| formula | space group | method | result |
|---|---|---|---|
| Bi<sub>6</sub>CdNb<sub>3</sub>O<sub>18</sub> | P1 | DFT-r2SCAN | occupation n_4d per Nb atom 2.5; normalized first moment of the occupied Nb 4d projected density of states about the VBM -3.84 eV; occupation n_2p per O atom 4.9; normalized first moment of the occupied O 2p projected density of states about the VBM -2.52 eV |
| Y4Ni4Ga | C2/m | DFT-r2SCAN | occupation n_4p per Ga atom 2.6; Ga 4p-band center vs. E<sub>F</sub> (occupied states) -2.69 eV |
| CaLaRh | R-3m | r²SCAN+rVV10 | occupation n_5d per La atom 2.2; La 5d-band center vs. E<sub>F</sub> (occupied states) -2.08 eV; occupation n_4f per La atom 0.2; La 4f-band center vs. E<sub>F</sub> (occupied states) -2.31 eV; occupation n_4d per Rh atom 8.6; Rh 4d-band center vs. E<sub>F</sub> (occupied states) -2.53 eV |
| Ba<sub>12</sub>Pt<sub>5</sub>P | C2/m | r²SCAN+rVV10 | occupation n_5p per Ba atom 6.0; Ba 5p-band center vs. E<sub>F</sub> (occupied states) -14.15 eV; occupation n_5d per Pt atom 9.5; Pt 5d-band center vs. E<sub>F</sub> (occupied states) -2.99 eV; occupation n_3p per P atom 5.0; P 3p-band center vs. E<sub>F</sub> (occupied states) -2.00 eV |
| HfTi<sub>4</sub>Os | C2/m | DFT-r2SCAN | occupation n_5d per Hf atom 3.2; Hf 5d-band center vs. E<sub>F</sub> (occupied states) -1.95 eV; occupation n_3d per Ti atom 2.9; Ti 3d-band center vs. E<sub>F</sub> (occupied states) -1.53 eV; occupation n_5d per Os atom 7.1; Os 5d-band center vs. E<sub>F</sub> (occupied states) -2.90 eV |
| Ba<sub>4</sub>Sn<sub>9</sub>Bi<sub>3</sub> | P6<sub>3</sub>/mmc | DFT-r2SCAN | occupation n_5p per Ba atom 6.0; Ba 5p-band center vs. E<sub>F</sub> (occupied states) -14.08 eV; occupation n_5s per Sn atom 1.7; Sn 5s-band center vs. E<sub>F</sub> (occupied states) -6.86 eV; occupation n_5p per Sn atom 2.8; Sn 5p-band center vs. E<sub>F</sub> (occupied states) -2.65 eV |
| Hf<sub>2</sub>Ir<sub>3</sub>Al<sub>9</sub> | Cmcm | DFT-r2SCAN | occupation n_5d per Hf atom 3.2; Hf 5d-band center vs. E<sub>F</sub> (occupied states) -2.87 eV; occupation n_5d per Ir atom 8.2; Ir 5d-band center vs. E<sub>F</sub> (occupied states) -4.05 eV; occupation n_3p per Al atom 2.2; Al 3p-band center vs. E<sub>F</sub> (occupied states) -4.53 eV |
| MgTiW(PO<sub>4</sub>)<sub>3</sub> | Cc | r²SCAN+U | occupation n_2p per O atom 5.1; normalized first moment of the occupied O 2p projected density of states about the VBM -5.64 eV |
| LaPdGaAl<sub>2</sub> | Imm2 | DFT-r2SCAN | occupation n_4s per Ga atom 1.1; Ga 4s-band center vs. E<sub>F</sub> (occupied states) -6.43 eV; occupation n_4p per Ga atom 2.2; Ga 4p-band center vs. E<sub>F</sub> (occupied states) -2.84 eV; occupation n_3p per Al atom 2.1; Al 3p-band center vs. E<sub>F</sub> (occupied states) -2.82 eV |
| C16H12MnN8 | C2/c | r²SCAN+rVV10 | occupation n_1s per H atom 0.6; normalized first moment of the occupied H 1s projected density of states about the VBM -6.48 eV |
| HfRhIrIn | I-4m2 | DFT-r2SCAN | occupation n_5d per Hf atom 2.9; Hf 5d-band center vs. E<sub>F</sub> (occupied states) -3.34 eV; occupation n_4d per Rh atom 8.4; Rh 4d-band center vs. E<sub>F</sub> (occupied states) -2.87 eV; occupation n_5d per Ir atom 8.0; Ir 5d-band center vs. E<sub>F</sub> (occupied states) -3.09 eV |
| CsPaTe<sub>2</sub>Cl | P2<sub>1</sub>/m | r²SCAN+rVV10 | occupation n_5p per Cs atom 6.0; normalized first moment of the occupied Cs 5p projected density of states about the VBM -9.01 eV; occupation n_6d per Pa atom 2.4; occupation n_5f per Pa atom 1.8; normalized first moment of the occupied Pa 5f projected density of states about the VBM -0.78 eV; occupation n_5s per Te atom 1.7 |